We ran rMS-RPBEl on tetragonal Hf1 In1 Ti1 (P4/nmm) and found that its formation energy is 0.0 eV per atom.